{"formula": "wurtzite gallium(III) nitride", "case": "substitutional Rh on the Ga site, charge state 0, S = 1, approximately C_3v symmetry", "xc": "PBEsol on HSE06 geometries", "total spin-up minus spin-down population of the Ga atoms [electrons]": 0.13, "total spin-up minus spin-down population of the N atoms [electrons]": 0.75, "total spin-up minus spin-down population of the Rh atoms [electrons]": 1.13}
{"formula": "beta-gallium(III) oxide", "sg": "C2/m", "case": "Ga vacancy neighboring substitutional In on the Ga site, charge -1, spin 1, on the Ga site with 4 O at a mean 1.84 Å and the Ga site with 6 O at a mean 2.00 Å, about Cs symmetry", "xc": "PBEsol on HSE06 geometries", "total spin-up minus spin-down population of the Ga atoms [electrons]": -0.03, "total spin-up minus spin-down population of the In atoms [electrons]": 0.00, "total spin-up minus spin-down population of the O atoms [electrons]": 2.03}